Computed values

Task: estimate the HSE06 ΔSCF on r2SCAN geometries result for a Zn atom (with a share of the trapped electrons; neighbours O at 1.98, 1.99 and 2.02 Å; nearest metal In at 2.66 Å; 4.3 Å from the defect) at interstitial H (charge -1; as a hydroxyl; nearest metals Ga at 2.5 Å, In at 2.6 Å, In at 2.9 Å, Ga at 2.9 Å and In at 3.0 Å) in InGaZnO₄ (amorphous, low density, 5.24 g/cm³) (remark: not checked against measurements; a learned potential made the glass; metals trap two of the electrons, and in HSE06 such forms are almost never as stable as charge +1; includes a lasting rearrangement of the glass; without the cell's charged background, about 0.2 eV higher per unit of positive charge).
Answer: Zn 2p core-level binding energy shift relative to the Zn average in the defect-free film 0.01 eV